formula	symmetry	theory	result
rhombohedral Ca₃Ni₆Pd₂Pt	R3̄m, #166	DFT-r2SCAN	main component Vzz of the EFG tensor at Ni -1.07 ×10²¹ V/m²; η of the EFG at Ni 0.94; Ni quadrupolar coupling magnitude 4.21 MHz; highest nuclear quadrupole resonance frequency of nickel 2.40 MHz; main component Vzz of the EFG tensor at Pd -4.45 ×10²¹ V/m²; η of the EFG at Pd 0.00
orthorhombic Sr₃CaCu₄O₈	Pmmm, #47	r2SCAN+U	main component Vzz of the EFG tensor at Ca -2.54 ×10²¹ V/m²; η of the EFG at Ca 0.77; Ca quadrupolar coupling magnitude 2.50 MHz; highest nuclear quadrupole resonance frequency of calcium 0.502 MHz
tetragonal V₅S₄	I4/m, #87	DFT-r2SCAN	main component Vzz of the EFG tensor at S -1.61 ×10²¹ V/m²; η of the EFG at S 0.66; S quadrupolar coupling magnitude 2.71 MHz; highest nuclear quadrupole resonance frequency of sulfur 1.45 MHz
hexagonal MgPdAg	P6₃/mmc, #194	DFT-r2SCAN	main component Vzz of the EFG tensor at Mg 0.45 ×10²¹ V/m²; η of the EFG at Mg 0.00; Mg quadrupolar coupling magnitude 2.17 MHz; highest nuclear quadrupole resonance frequency of magnesium 0.652 MHz; main component Vzz of the EFG tensor at Pd 2.27 ×10²¹ V/m²; η of the EFG at Pd 0.00
Sr4Mg3Rh2	C2/m	DFT-r2SCAN	main component Vzz of the EFG tensor at Rh -6.01 ×10²¹ V/m²; η of the EFG at Rh 0.63
rhombohedral Ba₃Pb(BO₃)₃	R3̄, #148	DFT-r2SCAN	main component Vzz of the EFG tensor at Ba 11.6 ×10²¹ V/m²; η of the EFG at Ba 0.84; Ba quadrupolar coupling magnitude 66.1 MHz; highest nuclear quadrupole resonance frequency of barium 36.7 MHz; main component Vzz of the EFG tensor at B 2.59 ×10²¹ V/m²; η of the EFG at B 0.36
tetragonal La₂YIn	I4/mmm, #139	DFT-r2SCAN	main component Vzz of the EFG tensor at In 5.39 ×10²¹ V/m²; η of the EFG at In 0.00; In quadrupolar coupling magnitude 101 MHz; highest nuclear quadrupole resonance frequency of indium 16.8 MHz
tetragonal Sr₂CoO₂Cl₂	I4/mmm, #139	r2SCAN+U	main component Vzz of the EFG tensor at Sr 1.09 ×10²¹ V/m²; η of the EFG at Sr 0.00; Sr quadrupolar coupling magnitude 8.01 MHz; highest nuclear quadrupole resonance frequency of strontium 1.33 MHz; main component Vzz of the EFG tensor at Co -8.47 ×10²¹ V/m²; η of the EFG at Co 0.00
rhombohedral AcMg₃Bi₃	R3̄, #148	r2SCAN+rVV10	main component Vzz of the EFG tensor at Bi 12.9 ×10²¹ V/m²; η of the EFG at Bi 0.80; Bi quadrupolar coupling magnitude 132 MHz; highest nuclear quadrupole resonance frequency of bismuth 20.8 MHz
tetragonal potassium hexabromoselenate	P4/mnc, #128	r2SCAN+rVV10	main component Vzz of the EFG tensor at K 1.03 ×10²¹ V/m²; η of the EFG at K 0.27; K quadrupolar coupling magnitude 1.51 MHz; highest nuclear quadrupole resonance frequency of potassium 0.762 MHz; main component Vzz of the EFG tensor at Se 1.50 ×10²¹ V/m²; η of the EFG at Se 0.00
cubic tungsten trioxide	-	DFT-r2SCAN	main component Vzz of the EFG tensor at W 0.00 ×10²¹ V/m²; main component Vzz of the EFG tensor at O 3.33 ×10²¹ V/m²; η of the EFG at O 0.00; O quadrupolar coupling magnitude 2.06 MHz; highest nuclear quadrupole resonance frequency of oxygen 0.618 MHz
Cs2KRuOF5	I4mm	DFT-r2SCAN	main component Vzz of the EFG tensor at O 4.56 ×10²¹ V/m²; η of the EFG at O 0.00; O quadrupolar coupling magnitude 2.82 MHz; highest nuclear quadrupole resonance frequency of oxygen 0.846 MHz
hexagonal YSc₂Mg₆	P6/mmm, #191	DFT-r2SCAN	main component Vzz of the EFG tensor at Mg 1.31 ×10²¹ V/m²; η of the EFG at Mg 0.01; Mg quadrupolar coupling magnitude 6.32 MHz; highest nuclear quadrupole resonance frequency of magnesium 1.90 MHz
orthorhombic ScFeSi	Pnma, #62	DFT-r2SCAN	main component Vzz of the EFG tensor at Si -0.35 ×10²¹ V/m²; η of the EFG at Si 0.89
orthorhombic Be(NH₃)₄Cl₂	Pna2₁, #33	r2SCAN+rVV10	main component Vzz of the EFG tensor at Be 0.047 ×10²¹ V/m²; η of the EFG at Be 0.69; Be quadrupolar coupling magnitude 0.061 MHz; highest nuclear quadrupole resonance frequency of beryllium 0.033 MHz
Nd3Si2S8I	C2/c	DFT-r2SCAN	main component Vzz of the EFG tensor at Si -0.91 ×10²¹ V/m²; η of the EFG at Si 0.37; main component Vzz of the EFG tensor at I -22.8 ×10²¹ V/m²; η of the EFG at I 0.29; I quadrupolar coupling magnitude 379 MHz; highest nuclear quadrupole resonance frequency of iodine 112 MHz
Ta3V2B6	Cmmm	DFT-r2SCAN	main component Vzz of the EFG tensor at V 1.06 ×10²¹ V/m²; η of the EFG at V 0.98; V quadrupolar coupling magnitude 1.34 MHz; highest nuclear quadrupole resonance frequency of vanadium 0.257 MHz
tetragonal SrCa₂GeN	P4/mmm, #123	DFT-r2SCAN	main component Vzz of the EFG tensor at N 0.37 ×10²¹ V/m²; η of the EFG at N 0.00; N quadrupolar coupling magnitude 0.185 MHz; highest nuclear quadrupole resonance frequency of nitrogen 0.139 MHz
trigonal ordered W₀.₅Mo₀.₅Be₂	P3̄m1, #164	DFT-r2SCAN	main component Vzz of the EFG tensor at W -1.30 ×10²¹ V/m²; η of the EFG at W 0.00; main component Vzz of the EFG tensor at Mo -1.77 ×10²¹ V/m²; η of the EFG at Mo 0.00; Mo quadrupolar coupling magnitude 0.943 MHz; highest nuclear quadrupole resonance frequency of molybdenum 0.283 MHz
monoclinic RhICl₂	C2/m, #12	r2SCAN+rVV10	main component Vzz of the EFG tensor at Rh 1.29 ×10²¹ V/m²; η of the EFG at Rh 0.64; main component Vzz of the EFG tensor at I -76.2 ×10²¹ V/m²; η of the EFG at I 0.17; I quadrupolar coupling magnitude 1267 MHz; highest nuclear quadrupole resonance frequency of iodine 378 MHz
alpha-MoSi2	I4/mmm	DFT-r2SCAN	main component Vzz of the EFG tensor at Mo -6.74 ×10²¹ V/m²; η of the EFG at Mo 0.00; Mo quadrupolar coupling magnitude 3.58 MHz; highest nuclear quadrupole resonance frequency of molybdenum 1.08 MHz; main component Vzz of the EFG tensor at Si -1.21 ×10²¹ V/m²; η of the EFG at Si 0.00
Zr3CuGa3	C2/m	DFT-r2SCAN	main component Vzz of the EFG tensor at Cu 2.43 ×10²¹ V/m²; η of the EFG at Cu 0.05; Cu quadrupolar coupling magnitude 12.9 MHz; highest nuclear quadrupole resonance frequency of copper 6.48 MHz
orthorhombic LiCdPO₄	Pna2₁, #33	DFT-r2SCAN	main component Vzz of the EFG tensor at P -1.82 ×10²¹ V/m²; η of the EFG at P 0.40
triclinic FeVMoO₇	P1̄, #2	r2SCAN+U	main component Vzz of the EFG tensor at Mo -3.80 ×10²¹ V/m²; η of the EFG at Mo 0.51; Mo quadrupolar coupling magnitude 2.02 MHz; highest nuclear quadrupole resonance frequency of molybdenum 0.580 MHz